1. Ti₃Fe₄Si [Im3̄m, No. 229]: HSE density of electronic states g(E) within roughly 0.2 eV on either side of the Fermi level 0.059 states/eV per atom
2. RhSbS [Pmn2₁, No. 31], +0.75% uniaxial strain parallel to [100]: r²SCAN cell length a 3.845 angstrom, unit-cell edge length b 4.963 angstrom, c-axis lattice parameter 6.071 angstrom, crystallographic density Dx 7.360 g/cm3, mean NN distance 2.459 angstrom, minimum first-shell coordination distance d_min of Sb 2.520 angstrom [measured: unstrained RhSbS (pyrite type, P213): density = 7.79 g/cm³ (298 K, ordered, X-ray density)]
3. Ca4TiN4 [P-1], -3% uniaxial strain along [001]: GGA-PBEsol effective mass of electrons 0.52 m₀
4. CrZrAs [Pnma, No. 62], at the lattice parameters of ZrCrP: HISS theoretical energy gap 0.00 eV
5. AlAu₂F₅ [Immm, No. 71]: DFT-LDA density of electronic states g(E) within roughly 0.2 eV on either side of the Fermi level 0.475 states/eV per atom
6. Mo₂Ti₃ [R3̄m, No. 166]: r²SCAN cell length a 4.499 angstrom, c-axis lattice parameter 13.91 angstrom, crystallographic density Dx 6.852 g/cm3, mean NN distance 2.645 angstrom
7. Ir₂CoMoTa₂Si₃ [Amm2, No. 38]: MACE-MPA-0 (machine-learned potential) incompressibility 252 GPa
8. HfLa₂CaO₆ [R3̄, No. 148]: vdW-DF-cx V/N 14.5 Å³/atom
9. Sn₂CaSrO₆ [P4/mmm, No. 123]: GGA-PBEsol V/N 13.2 Å³/atom
10. Gd₆GeTe₃Se₂ [C2/m, No. 12]: r²SCAN (remark: not the ground state) aggregate compressional wave velocity VP 3.842 km s⁻¹, transverse wave speed cT in a polycrystalline solid 2.173 km s⁻¹, elastic-constant Debye temperature TD 237.5 K
11. Ir₆MoMn [P6̄m2, No. 187], moments aligned in the same direction: rev-vdW-DF2 V/N 14.2 Å³/atom
12. NbKO₃ [P4mm, No. 99], under +3.6% shear between [110] and [001]: GGA-PBEsol theoretical energy gap 1.88 eV
13. Au₃Pt₅Co₂Fe₂ [Cm, No. 8]: GGA-PBEsol V/N 14.4 Å³/atom
14. C2H6S2 [P212121], +1.5% shear strain between [100] and [010]: r2SCAN+D3(BJ) mean NN distance 1.192 angstrom, minimum first-shell coordination distance d_min of C 1.088 angstrom, maximum first-shell bond length around carbon 1.092 angstrom
15. HfCrNaTe₄ [Cm, No. 8], ferromagnetic (110) planes stacked antiferromagnetically: HISS (remark: doubtful: it includes the strain energy of another functional's geometry) ΔE vs. ferromagnetic start 22.12 meV per Cr atom
16. PbHgSTe [R3m, No. 160]: HSE formation energy -0.21 eV per atom